{"compound": "o-HfO2 (Pca2_1) anion-doped with S on 6.25% of the anion sublattice", "system": "σ = 0, Hf32O60S4 supercell", "method": "hybrid DFT (HSE06)", "remark": "not checked against measurements", "lattice constant a [Å]": 5.296, "lattice constant b [Å]": 5.121, "lattice constant c [Å]": 5.084}
{"compound": "perovskite BaZrO3 supercell of 8 formula units with 1 Zr replaced by Al and another 1 by Nb", "system": "zero-stress geometry in P4/m, lowest-energy atomic arrangement found, axes chosen so that apc ≤ bpc ≤ cpc", "method": "DFT-LDA", "remark": "not checked against measurements; its symmetry isn't settled", "lattice constant a [Å]": 4.099, "lattice constant b [Å]": 4.099, "lattice constant c [Å]": 4.105, "volume per formula unit [Å³]": 68.98, "mean bond angle at the anions that join octahedra [degrees]": 176.9}
{"compound": "planar-constrained hexagonal h-AlN with 12.5% of the cations replaced by In and 12.5% by Y", "system": "unstressed, disorder represented by a single Al36In6Y6N48 quasirandom cell", "method": "DFT-LDA", "remark": "not checked against measurements", "lattice constant a [Å]": 3.414, "lattice constant c [Å]": 4.356}
{"compound": "perovskite BaZrO3 with 2 substitutional Bi_Ba and 1 V_Ba in 8 formula units", "system": "zero-stress geometry in P4mm, lowest-energy atomic arrangement found, axes chosen so that apc ≤ bpc ≤ cpc", "method": "DFT-LDA", "remark": "not checked against measurements", "lattice constant a [Å]": 4.129, "lattice constant b [Å]": 4.129, "lattice constant c [Å]": 4.150, "volume per formula unit [Å³]": 70.75, "mean bond angle at the anions that join octahedra [degrees]": 166.0}
{"compound": "layered hexagonal ZnO, held flat, with Ga substituted on 12.5% of cation sites and 6.25% of cation sites left vacant for charge compensation", "system": "unstressed, disorder represented by a single Zn39Ga6O48 quasirandom cell", "method": "DFT-LDA", "lattice constant a [Å]": 3.360, "lattice constant c [Å]": 4.401}
{"compound": "perovskite SrTiO3/BaZrO3 (111) superlattice", "system": "1/1 cation monolayers per period, unstressed, P1 phase, a ≤ b ≤ c in pseudocubic notation", "method": "DFT-LDA", "remark": "not checked against measurements; its symmetry isn't settled", "lattice constant a [Å]": 3.990, "lattice constant b [Å]": 3.990, "lattice constant c [Å]": 4.028, "volume per formula unit [Å³]": 64.11, "mean bond angle at the anions that join octahedra [degrees]": 170.3}
{"compound": "rock salt GaN with Li on 12.5% of the cation sites and Ti on 25% of the cation sites", "system": "stress-free, one quasi-random Ga30Ti12Li6N48 cell", "method": "DFT (PBEsol)", "remark": "not checked against measurements", "lattice constant a [Å]": 4.231}
{"compound": "planar-constrained hexagonal h-AlN with 12.5% of the cations replaced by B and 12.5% by Gd", "system": "unstressed, disorder represented by a single Al36B6Gd6N48 quasirandom cell", "method": "DFT-LDA", "remark": "not checked against measurements", "lattice constant a [Å]": 3.385, "lattice constant c [Å]": 4.159}
{"compound": "planar-constrained hexagonal h-AlN with 4.17% of the cations replaced by B and 4.17% by La", "system": "unstressed, disorder represented by a single Al44B2La2N48 quasirandom cell", "method": "DFT (PBEsol)", "remark": "not checked against measurements", "lattice constant a [Å]": 3.331, "lattice constant c [Å]": 4.243}
{"compound": "Al/Cl co-substituted polar orthorhombic Hf0.5Zr0.5O2, Al at 6.25% of the cation sublattice and Cl at 3.12% of the anion sublattice", "system": "unstressed, disorder represented by a single Hf15Zr15Al2O62Cl2 quasirandom cell", "method": "DFT-LDA", "remark": "not checked against measurements", "lattice constant a [Å]": 5.241, "lattice constant b [Å]": 5.000, "lattice constant c [Å]": 5.028}
{"compound": "Ca/Ti co-substituted wurtzite Al0.67Sc0.33N with cation-site fractions of 8.33% Ca and 8.33% Ti", "system": "unstressed, disorder represented by a single Al24Sc16Ti4Ca4N48 quasirandom cell", "method": "hybrid DFT (HSE06)", "remark": "not checked against measurements", "lattice constant a [Å]": 3.354, "lattice constant c [Å]": 4.984}
{"compound": "perovskite SrTiO3 with 4 Ba for Sr and 4 Hf for Ti in 8 formula units", "system": "one quasi-random cell, stress-free, space group Cc, pseudocubic axes a ≤ b ≤ c", "method": "r2SCAN+rVV10", "remark": "not checked against measurements", "lattice constant a [Å]": 4.038, "lattice constant b [Å]": 4.050, "lattice constant c [Å]": 4.050, "volume per formula unit [Å³]": 66.21, "mean bond angle at the anions that join octahedra [degrees]": 170.1, "largest deviation of a cell angle from 90° [degrees]": 0.1}
{"compound": "layered hexagonal (held flat) AlN with Hf on 6.25% of the cation sites and compensating vacancies on 2.08% of the cation sites", "system": "clamped to the wurtzite phase's (0001) plane at -3% biaxial strain, one quasi-random Al44Hf3N48 cell", "method": "DFT-LDA", "remark": "not checked against measurements", "lattice constant a [Å]": 3.029, "lattice constant c [Å]": 4.627}